| Compound | Theory | Remark | Result |
|---|---|---|---|
| Si diffusion along the (21-31) twin boundary in hcp Ru | RPBE | the same calculation in r2SCAN missed its lab check | activation energy including any defect formation (along [-12-1-3]) 1.94 eV; activation energy including any defect formation (in the plane, perpendicular to [-12-1-3]) 2.37 eV; activation energy in the easiest direction minus the bulk's -2.08 eV; activation energy in the easiest direction minus the bulk's, plus the segregation energy -3.16 eV |
| C diffusion along the Σ13 (431)[-111] symmetric tilt grain boundary in fcc Cu | RPBE | the same calculation in r2SCAN missed its lab check | activation energy including any defect formation (along [-111]) 0.70 eV; activation energy including any defect formation (along [2-57]) 0.99 eV; activation energy in the easiest direction minus the bulk's -0.35 eV; activation energy in the easiest direction minus the bulk's, plus the segregation energy -0.96 eV |
| W diffusion along the Σ13 (510)[001] symmetric tilt grain boundary in bcc Mo | PBEsol | the same calculation in r2SCAN missed its lab check | activation energy including any defect formation (along [001]) 2.62 eV; activation energy including any defect formation (along [1-50]) 4.23 eV |